DFT results

Within HSE06 on r²SCAN geometries, a Zn atom (bonded to 4 O; to 5 O without the defect; 3.92 Å from the defect) at an O vacancy (charge 0; the missing O was bonded to 2 In, 1 Ga and 1 Zn; nearest metals In at 1.9 Å, Zn at 2.0 Å, Ga at 2.0 Å, In at 2.1 Å and Zn at 3.3 Å) in amorphous InGaZnO4 (remark: such values missed their lab check; a learned potential made the glass) is found to have a nuclear quadrupole coupling constant C_Q of ⁶⁷Zn of 42.6 MHz.
Within DFT (r2SCAN), a Zn atom (bonded to 4 O; 3.87 Å from the defect) at an O vacancy (charge 0; the missing O was bonded to 3 In and 1 Zn; nearest metals In at 1.5 Å, Zn at 1.8 Å, In at 2.3 Å, In at 2.9 Å and Zn at 3.3 Å) in amorphous In-Ga-Zn oxide (In:Ga:Zn = 5:1:6) (remark: such values missed their lab check; a learned potential made the glass) is found to have a nuclear quadrupole coupling constant C_Q of ⁶⁷Zn of -12.6 MHz and an asymmetry parameter η of the electric field gradient tensor of 0.75.